Simulation summary

With r2SCAN-D4//ωB97X-D3(BJ), we obtain for the gas-phase ion-pair formation e⁻ + FeCpCl(CO)2 → FeCpCl(CO)⁻ + CO⁺ + e⁻ (remark: not checked against measurements; the double hybrid and the other functionals disagree; a ground state's spin is unsure) a thermochemical onset at 0 K of 13.61 eV.

Calculations on the gas-phase dissociative ionization e⁻ + PCl2(NEtMe) → PCl(NEtMe) + Cl⁺ + 2 e⁻ with B2GP-PLYP-D3(BJ)//ωB97X-D3(BJ) (remark: not checked against measurements) yield a thermochemical onset at 0 K of 16.32 eV.

With r2SCAN-D4//ωB97X-D3(BJ), we obtain for the gas-phase dissociative electron attachment e⁻ + TaCl4(acac) → TaCl3(acac)⁻ + Cl (acac: acetylacetonato) (remark: not checked against measurements) a thermochemical onset at 0 K of 2.16 eV.

With B2GP-PLYP-D3(BJ)//ωB97X-D3(BJ), we obtain for the W(CO)3⁻ + PH3 channel of dissociative attachment to W(CO)3(PH3) in the gas phase (remark: not checked against measurements) a thermochemical onset at 0 K of -0.12 eV.

With r2SCAN-D4//ωB97X-D3(BJ), we obtain for the gas-phase dissociative ionization e⁻ + GeMe3(OPh) → GeMe2(OPh)⁺ + CH3 + 2 e⁻ (remark: not checked against measurements) a thermochemical onset at 0 K of 9.59 eV.

Calculations on the ionizing electron–AsH(CF3) collision producing AsH + CF3⁺ + 2e in the gas phase with r2SCAN-D4//ωB97X-D3(BJ) (remark: not checked against measurements) yield a thermochemical onset at 0 K of 11.52 eV.

Calculations on the gas-phase dissociative ionization e⁻ + TiCp → Ti + Cp⁺ + 2 e⁻ with B2GP-PLYP-D3(BJ)//ωB97X-D3(BJ) (remark: not checked against measurements; a ground state's spin is unsure) yield a thermochemical onset at 0 K of 11.68 eV.

Calculations on the gas-phase ion-pair formation e⁻ + MoCpMe2 → MoCpMe⁺ + CH3⁻ + e⁻ with ωB97M-V//ωB97X-D3(BJ) (remark: not checked against measurements; a ground state's spin is unsure) yield a thermochemical onset at 0 K of 8.47 eV.

Calculations on the gas-phase dissociative ionization e⁻ + HfF4(NH3) → HfF4⁺ + NH3 + 2 e⁻ with B2GP-PLYP-D3(BJ)//ωB97X-D3(BJ) (remark: not checked against measurements) yield a thermochemical onset at 0 K of 15.31 eV.

With CCSD(T)//ωB97X-D3(BJ), we obtain for the gas-phase reaction e + RuHF → RuH + F⁺ + 2e (remark: not checked against measurements; a ground state's spin is unsure) a thermochemical onset at 0 K of 21.82 eV.

Calculations on the gas-phase dissociative ionization e⁻ + MoO2Cl2(OMe2) → MoO2Cl(OMe2) + Cl⁺ + 2 e⁻ with ωB97M-V//ωB97X-D3(BJ) (remark: not checked against measurements) yield a thermochemical onset at 0 K of 16.36 eV.

With ωB97M-V//ωB97X-D3(BJ), we obtain for the gas-phase dissociative ionization e⁻ + Nb(NtBu)Cl2 → NbCl2 + NtBu⁺ (rearranged) + 2 e⁻ (remark: not checked against measurements) a thermochemical onset at 0 K of 11.26 eV.

Calculations on Ru(CO)4⁺ formation from gas-phase RuCl(CO)4 (e⁻ + RuCl(CO)4 → Ru(CO)4⁺ + Cl + 2e⁻) with ωB97M-V//ωB97X-D3(BJ) (remark: not checked against measurements) yield a thermochemical onset at 0 K of 10.08 eV.

Calculations on the gas-phase dissociative electron attachment e⁻ + MoCp2(OH) → MoCp(OH)⁻ + Cp with ωB97M-V//ωB97X-D3(BJ) (remark: not checked against measurements) yield a thermochemical onset at 0 K of 2.90 eV.

Calculations on the gas-phase dissociative ionization e⁻ + Ga(EtCp)Me → Ga(EtCp) + CH3⁺ + 2 e⁻ with PBE0-D3(BJ)//ωB97X-D3(BJ) (remark: not checked against measurements) yield a thermochemical onset at 0 K of 10.35 eV.

Calculations on e + SnH2(pyridine) → SnH(pyridine) + H⁻ (dissociative attachment, gas phase) (py: pyridine) with B2GP-PLYP-D3(BJ)//ωB97X-D3(BJ) (remark: not checked against measurements) yield a thermochemical onset at 0 K of 2.12 eV.

Calculations on the gas-phase dissociative electron attachment e⁻ + Sn(O)Me2 → SnMe2⁻ + O with CCSD(T)//ωB97X-D3(BJ) (remark: not checked against measurements) yield a thermochemical onset at 0 K of 2.96 eV.

Calculations on the gas-phase dissociative ionization e⁻ + GaH3(OMe2) → GaH3⁺ (as loosely held pieces) + Me2O + 2 e⁻ with PBE0-D3(BJ)//ωB97X-D3(BJ) (remark: not checked against measurements) yield a thermochemical onset at 0 K of 10.70 eV.

With CCSD(T)//ωB97X-D3(BJ), we obtain for the gas-phase dissociative ionization e⁻ + NsBu2 → CH3CHNCH(CH3)CH2CH3 + C2H5⁺ + 2 e⁻ (parent molecule: di-sec-butylaminyl radical) (remark: not checked against measurements) a thermochemical onset at 0 K of 8.84 eV.

With B2GP-PLYP-D3(BJ)//ωB97X-D3(BJ), we obtain for the gas-phase dissociative electron attachment e⁻ + Mo(MeCp)(CO)2(NO) → Mo(MeCp)(CO)2 + NO⁻ (remark: not checked against measurements) a thermochemical onset at 0 K of 3.95 eV.

Calculations on the gas-phase ion-pair formation e⁻ + ZrMeF3 → ZrF3⁺ + CH3⁻ + e⁻ with CCSD(T)//ωB97X-D3(BJ) (remark: not checked against measurements) yield a thermochemical onset at 0 K of 11.03 eV.

With PBE0-D3(BJ)//ωB97X-D3(BJ), we obtain for dissociative electron attachment to gas-phase HfF2(OH) forming OH⁻ and HfF2 (remark: not checked against measurements; the spin-orbit correction may lower a closed shell slightly too much) a thermochemical onset at 0 K of 4.02 eV.

Calculations on the gas-phase ion-pair formation e⁻ + ZrCl(OEt) → ZrCl⁺ + OEt⁻ + e⁻ with B2GP-PLYP-D3(BJ)//ωB97X-D3(BJ) (remark: not checked against measurements; a ground state's spin is unsure) yield a thermochemical onset at 0 K of 10.25 eV.

With ωB97M-V//ωB97X-D3(BJ), we obtain for the gas-phase ion-pair formation e⁻ + V(OMe) → V⁺ + OCH3⁻ + e⁻ (remark: not checked against measurements) a thermochemical onset at 0 K of 8.87 eV.